DFT results

Calculations on an O atom (neighbours Ga at 1.80 Å (which has 4 O), Ga at 1.98 Å (5 O), In at 2.15 Å (6 O)) in amorphous InGaZnO4 (defect-free, quenched sample 6, 1 eV broadening, energy scale calibrated to ZnO's measured peak) with r²SCAN with half a core hole (remark: such values missed their lab check; a learned potential made the glass) yield a photon energy at which the O K-edge absorption cross section first reaches 0.25 Mb of 532.21 eV, an O K-edge XAS centroid (528–548 eV) of 539.00 eV, an O K-edge XAS peak position (1st of 3 peaks) of 535.0 eV, a photon energy of O K-edge absorption peak 2 of 3 of 537.2 eV and an O K-edge absorption peak energy (3rd of 3 peaks) of 540.5 eV.